Computed values

Compound & Space group & Method & Formation energy [eV/atom] \\
\hline
orthorhombic BaLaCuTe₃ & Pnma & r2SCAN+rVV10 & -1.53 \\
CaAl4 & I4/mmm & r2SCAN meta-GGA & -0.22 \\
orthorhombic LiNd₄AgO₈ & Cmmm & r2SCAN meta-GGA & -2.89 \\
BaCr3(P2O7)2 & P21/c & r2SCAN+U & -2.53 \\
YCu2 & Imma & r2SCAN meta-GGA & -0.25 \\
cubic La₃MgO & Pm3̄m & r2SCAN+rVV10 & -1.34 \\
rhombohedral Zn₃BeS₄ & R3m & B3LYP & -1.05 \\
Y3Pd3Ga8 & Immm & r2SCAN meta-GGA & -0.78 \\
triclinic TaBr₄Cl & P1̄ & r2SCAN meta-GGA & -1.18 \\
trigonal Ra₃Si₆O₉N₄ & P3 & r2SCAN meta-GGA & -2.59 \\
tetragonal Hg₂SiTe₄ & I4̄ & r2SCAN+rVV10 & -0.15 \\
Ag2SbSe3 & C2/m & r2SCAN+rVV10 & -0.04 \\
orthorhombic Ba₃CaSi₂ & Ibam & optB86b-vdW & -0.41 \\
HgIn4As4Se & R3m & r2SCAN+rVV10 & -0.34 \\
hexagonal SmMn₆Sn₆ & P6/mmm & r2SCAN meta-GGA & -0.20 \\
K2ZnO2 & Ibam & r2SCAN meta-GGA & -1.48 \\
Mg2ZrSn & Fm-3m & r2SCAN meta-GGA & 0.17 \\
orthorhombic MgMoTeO₆ & P2₁2₁2 & r2SCAN+rVV10 & -2.07 \\
AlSiCN & P3m1 & r2SCAN meta-GGA & -0.93 \\
Mg2HgZnSe4 & I-42m & r2SCAN meta-GGA & -1.00 \\
tetragonal Cu₂MgSiTe₄ & I4̄2m & r2SCAN meta-GGA & -0.34 \\
hexagonal Sc₆NiTe₂ & P6̄2m & r2SCAN meta-GGA & -0.74 \\
orthorhombic La₂SiP & Cmcm & r2SCAN+rVV10 & -1.31 \\
hexagonal ZrTi₂ & P6/mmm & r2SCAN meta-GGA & 0.03 \\
trigonal SbSe & P3̄m1 & r2SCAN+rVV10 & -0.22 \\
tetragonal LaAgF₄ & P4/mmm & r2SCAN meta-GGA & -3.33 \\
Sr2FeO4 & I4/mmm & r2SCAN meta-GGA & -2.53 \\
tetragonal Mn₆Sn₂CN & P4/mmm & r2SCAN meta-GGA & -0.23 \\
tetragonal NdCoGe & P4/nmm & r2SCAN meta-GGA & -0.61 \\
monoclinic MgHgF₄ & P2₁/c & r2SCAN meta-GGA & -2.69 \\
orthorhombic TiMo & Cmmm & r2SCAN meta-GGA & -0.06 \\
tetragonal TiWN₂ & P4/mmm & r2SCAN meta-GGA & -0.90 \\